We ran r2SCAN+rVV10 on monoclinic ZrSe₂S in P2₁/m, no. 11 and found that its volume is 23 Å³ per atom. When LiAlS2 in F-43m (gap: HSE06) is calculated with the Bethe-Salpeter equation (on r2SCAN's bands), the binding energy of the lowest singlet exciton by the Bethe-Salpeter equation is 0.245 eV and the height of the lowest singlet exciton above the lowest triplet is 2.0 meV.